DFT (r2SCAN) run on β-NbPd3 finished: bulk modulus = 216 GPa
DFT (r2SCAN) run on Ba2ZnF6 in P21/c finished: bulk modulus = 38 GPa